First-principles data

| Crystal | Symmetry | System | Method | Result |
|---|---|---|---|---|
| Ru | R-3m | - | GGA-PBEsol | DOS within ~0.2 eV of EF 0.850 states/eV per atom; mean carrier speed at the Fermi energy 5.490 10⁵ m/s |
| Nb4CN3 | Fmm2 | - | RPA@r2SCAN | formation energy from the elements -1.0 eV atom⁻¹ |
| Rb2AgInBr4 | P2/m | - | optB88-vdW | V/N 35 A^3/atom |
| ordered Hg0.8Zn0.2S0.6Se0.4 | R3m | - | PET-OMAD-S (machine-learned potential) | incompressibility 57 GPa |
| ordered Cs0.5Rb0.5CdP | P4mm | - | GGA-PBEsol | lowest q = 0 optical phonon frequency ν_opt (minus sign if imaginary) 61.83 cm-1; κl,avg (300 K) 2.136 W/mK; 300 K lattice thermal conductivity (LTC) transverse to the c axis 2.787 W/mK; lattice contribution to the c-axis thermal conductivity at 300 K 0.836 W/mK; average κL at 300 K (isotopically pure) 2.159 W/mK |
| NbVB8 | C2/m | - | PET-MAD-S 1.6 (machine-learned potential) | V/N 8 A^3/atom |
| Ti3Ir2Si3 | P-62m | on the lattice of Ti3Ir2Ge3 | r²SCAN | DOS within ~0.2 eV of EF 0.696 states/eV per atom |
| Pd3Al | P63/mmc | on the lattice of Ag3Al | SCAN | DOS within ~0.2 eV of EF 0.855 states/eV per atom |